First-principles data

We ran PBE+D3(BJ) on PtS2 (No. 164) (-0.5% uniaxial strain parallel to [11-20]) and found that its mean transverse strain ε_trans is 0.274 %.